Calculated properties

| formula | case | functional | remark | classical barrier for hole capture at charge state +1 (configuration-coordinate diagram) [eV] | nonradiative hole capture barrier in the Marcus approximation, charge state +1 before capture [eV] |
|---|---|---|---|---|---|
| baddeleyite-type hafnium dioxide | W substituting for Hf, net spin 0 μB at charge +2 and 1 μB at charge +1 | DFT-HSE06 | the host also self-traps holes; such barriers missed their lab check, and real ones can be far lower | 1.14 | 0.96 |